Simulation summary

PBEsol + Landauer transport run on N at the Σ13 (431)[-111] symmetric tilt grain boundary in fcc Cu, interstitial, 3.07 solute atoms per nm² (remark: the same calculation in r2SCAN missed its lab check on pure metals' clean boundaries; the solute changed the boundary's structure; may not be converged) finished: additional specific resistance due to the solute = 0.433 fΩ m², specific resistance = 0.574 fΩ m², ⟨R⟩, average electron reflection probability = 39.9 %, ballistic Landauer conductance per unit area = 0.6956 ×10¹⁵ S/m²
LAK + Landauer transport run on Al at the Σ7 [0001] symmetric tilt grain boundary with (213̄0) boundary plane in hcp Ru, substituting for Ru, 3.28 solute atoms per nm² (remark: the same calculation in r2SCAN missed its lab check on pure metals' clean boundaries; may not be converged) finished: additional specific resistance due to the solute = 0.211 fΩ m², specific resistance = 0.789 fΩ m², ⟨R⟩, average electron reflection probability = 53.6 %, ballistic Landauer conductance per unit area = 0.6793 ×10¹⁵ S/m²
PBEsol + Landauer transport run on titanium at the symmetric [1̄11] tilt boundary Σ13 (431) of bcc molybdenum, substituting for Mo, 0.99 solute atoms per nm² (remark: the same calculation in r2SCAN missed its lab check on pure metals' clean boundaries; the solute hardly binds there; the solute's site lies off the boundary plane; may not be converged) finished: additional specific resistance due to the solute = 0.015 fΩ m², specific resistance = 0.786 fΩ m², ⟨R⟩, average electron reflection probability = 49.1 %, ballistic Landauer conductance per unit area = 0.6246 ×10¹⁵ S/m²
PBEsol + Landauer transport run on interstitial F at the Σ3 (112)[11̄0] symmetric tilt grain boundary in CsCl-type RuAl, 1.15 solute atoms per nm² (remark: the same calculation in r2SCAN missed its lab check on pure metals' clean boundaries; may not be converged) finished: additional specific resistance due to the solute = 0.118 fΩ m², specific resistance = 0.740 fΩ m², ⟨R⟩, average electron reflection probability = 50.3 %, ballistic Landauer conductance per unit area = 0.6792 ×10¹⁵ S/m²